Calculated properties

Formula; Space group; System; Functional; Result
L12 Fe3Pd; -; -; DFT-PBEsol; "DOS within ~0.2 eV of E_F 1.159 states/eV per atom; average v_F 3.038 10⁵ m/s; degree of spin polarisation around E_F -72.69 %; largest single-site spin moment (m_max) 2.728 Bohr magnetons"
Ta3GeSi5; -; (001) film, about 13 Å thick ({0001} on the underlying hexagonal axes), with Sn for the outermost Si; DFT (r2SCAN); DOS within ~0.2 eV of E_F 0.579 states/eV per atom
VO2; -; (100) film, about 9 Å thick; DFT-PBEsol; "DOS within ~0.2 eV of E_F 0.416 states/eV per atom; degree of spin polarisation around E_F 93.75 %; largest single-site spin moment (m_max) 1.352 Bohr magnetons"
Pt2GeSi (100); Pmn21; 3.6 Å film; DFT-PBE; DOS within ~0.2 eV of E_F 0.485 states/eV per atom